Computed values

crystal; symmetry; functional; DOS at EF [per eV per atom]
RaTc₂P₂; I4/mmm; r2SCAN meta-GGA; 0.62
Ta₃V₈Al; P3m1; r2SCAN meta-GGA; 1.07
SrCa2Ag; Pnma; r2SCAN meta-GGA; 0.76
TiPd₁₅Sn₄; P4/mmm; r2SCAN meta-GGA; 0.20
HfFeSb; P6̄2m; r2SCAN meta-GGA; 0.42
ordered In₄.₅Ga₀.₅Bi; P4/mmm; r2SCAN meta-GGA; 0.40
Y4Rh3Ir; P4/mmm; r2SCAN meta-GGA; 0.35
Ti₆FePd; C2/m; r2SCAN meta-GGA; 0.81